Simulation summary

Li3TlF6 (R3); r2SCAN meta-GGA; electronic permittivity 2.39; lowest optical vibration at Γ 124 cm⁻¹; highest vibration at Γ, with the longitudinal shift 560 cm⁻¹
BiTe$_{2}$ (P4/nmm); r2SCAN+rVV10; width of the hyperbolic range of photon energy 0.44 eV; chroma C* 3; lightness L* 84; redness a* 2; yellowness b* -2; least plasma energy over polarisations 2.16 eV
ScHfOs$_{2}$ (Fm$\bar{3}$m); r2SCAN meta-GGA; energy of formation -0.61 eV/atom
Cs$_{2}$SrBr$_{4}$ (I$\bar{4}$2d); r2SCAN+rVV10; density 4.29 g/cm³; energy above competing phases 60 meV/atom; cohesive energy 3.52 eV/atom